According to r2SCAN+rVV10, LiTl2PaTe4 (lithium thallium protactinium telluride) [P2/m] has a calculated band gap of 0.46 eV. According to r2SCAN meta-GGA, GdYScSbO7 [Imma] has a distance to the next valence band of its spin of 0.25 eV. According to r2SCAN meta-GGA, intermetallic HfRhPtGa [I-4m2] has an interband ε2 (0.5 eV) of 48, an interband ε2 (0.75 eV) of 33, an interband ε2 (1 eV) of 21, an interband ε2 (1.25 eV) of 25, an interband ε2 (1.5 eV) of 25 and an interband ε2 (2 eV) of 26. At the r2SCAN+rVV10 level, Bi8Te3 (bismuth telluride) [R-3m] shows an interband ε2 (3 eV) of 11 and an interband ε2 (5 eV) of 2.9. At the r2SCAN meta-GGA level, intermetallic Ca3MgAg8 [R3m] shows a width of hyperbolic range of 0.00 eV and a mean interband ε2 from 800 to 2500 nm of 34. According to r2SCAN meta-GGA, intermetallic Zr2TcIr [Fm-3m] has a states at Fermi level with spin-orbit coupling of 0.20 per eV per atom. At the r2SCAN meta-GGA level, intermetallic CoNi2PdAl4 [R-3m] shows a states at the Fermi level per eV per atom of its element (Co 3d) of 0.52, a states at the Fermi level per eV per atom of its element (Ni 3d) of 0.49, a states at the Fermi level per eV per atom of its element (Pd 4d) of 0.30 and a states at the Fermi level per eV per atom of its element (Al 3p) of 0.24. At the r2SCAN meta-GGA level, Ac2(CN2)NCl [Cmmm] shows a calculated least direct gap with spin-orbit coupling of 2.65 eV. At the r2SCAN meta-GGA level, EuAl2Ge2 [P-3m1] shows a resistivity times mean free path along worst axis of 86.5 ×10⁻¹⁶ Ω m² and a spin polarisation of current of 52 %. At the r2SCAN meta-GGA level, NaLi2SiF8 [P2/m] shows an energy above hull of 45 meV/atom, a cohesive energy of 4.34 eV/atom and a density of 2.83 g/cm³. According to r2SCAN meta-GGA, Ca5Sn2P6 (calcium tin phosphide) [Pbam] has an energy above hull of 2 meV/atom, a cohesive energy of 3.88 eV/atom, a density of 3.34 g/cm³ and a formation energy with spin-orbit coupling of -1.015 eV/atom. At the r2SCAN meta-GGA level, intermetallic Zr2RhIr [Cmcm] shows a states at the Fermi level of 0.37 per eV per atom. At the r2SCAN meta-GGA level, KBH4 [P42/nmc] shows an electron effective mass of 0.66 electron masses. Experiment gives Ca3Ga2Ge3O12 (Ia-3d) a bulk modulus of 165 GPa (garnet, single crystal, from measured elastic constants, Brillouin scattering). At the r2SCAN meta-GGA level, Ca3Ga2Ge3O12 garnet shows a bulk modulus of 148 GPa. According to HSE06 hybrid DFT, CaRhN (calcium rhodium nitride) [P42/mmc] has a calculated band gap of 0.00 eV. According to r2SCAN meta-GGA, beta-boracite (Mg3B7O13Cl) has an electrons per atom (filled shells, B 2p) of 1.1, a band centre from the valence band top (filled shells, B 2p) of -5.34 eV, an electrons per atom (filled shells, O 2p) of 5.0, a band centre from the valence band top (filled shells, O 2p) of -3.11 eV, an electrons per atom (filled shells, Cl 3p) of 5.8 and a band centre from the valence band top (filled shells, Cl 3p) of -1.09 eV. According to r2SCAN meta-GGA, intermetallic Sr3Au4Ga4 [Immm] has a states at Fermi level with spin-orbit coupling of 0.52 per eV per atom. At the r2SCAN meta-GGA level, Li3Y2USe6 (lithium yttrium uranium selenide) [C2/m] shows a mean Bader charge (Li) of 0.91 e, a mean Bader charge (Y) of 1.95 e, a mean Bader charge (U) of 1.83 e and a mean Bader charge (Se) of -1.41 e. According to HSE06 hybrid DFT, Ba5Sb2O9(O2) [C2/c] has a calculated least direct gap of 4.60 eV, a calculated band gap with spin-orbit coupling of 4.60 eV and a calculated least direct gap with spin-orbit coupling of 4.60 eV. At the r2SCAN meta-GGA level, intermetallic Ta3W [P4/mmm] shows a states at the Fermi level per eV per atom of its element (Ta 5d) of 0.90 and a states at the Fermi level per eV per atom of its element (W 5d) of 0.70. According to r2SCAN meta-GGA, La2NiPt3Sb4 (lanthanum nickel platinum antimonide) [P-4m2] has a calculated band gap of 0.00 eV. At the r2SCAN meta-GGA level, CrV4Se8 [F-43m] shows a mean Bader charge (Cr) of 1.14 e, a mean Bader charge (V) of 1.39 e and a mean Bader charge (Se) of -0.84 e. According to HSE06 hybrid DFT, Ba4Mn3O7(BO3) [Amm2] has a calculated band gap of 2.47 eV. At the r2SCAN meta-GGA level, intermetallic Mg2Rh2In [Immm] (remark: metallic, and in good metals electrons carry most of the heat) shows a bulk over shear modulus of 2.89, a longitudinal sound speed of 4.62 km/s, a transverse sound speed of 2.25 km/s, a mean sound speed of 2.52 km/s, a Debye temperature of 288 K and a minimum lattice thermal conductivity of 0.74 W/(m K).